Calculated properties

## double perovskite La$_2$ZnPtO$_6$, substitutional Li on the Zn site
r2SCAN with HSE06 band edges results
remark: further charges may be stable
no. of unpaired electrons for defect charge 0: 1
no. of unpaired electrons for defect charge -1: 0.00

## cubic calcium scandate [Fd$\bar{3}$m], substitutional Co on the Sc site
r2SCAN with HSE06 band edges results
remark: further charges may be stable
E(1−/2−) - E$_{VBM}$: 4.79 eV
E$_{CBM}$ - E(1−/2−): 0.78 eV